{"formula": "MgO3Zn2", "sg": "I-4m2", "case": "+1.2% equibiaxial strain in (001)", "xc": "DFT-PBEsol", "E(ε) − E(0) [meV per atom]": 0.984, "mean in-plane normal stress in the tension-positive convention [GPa]": 1.099}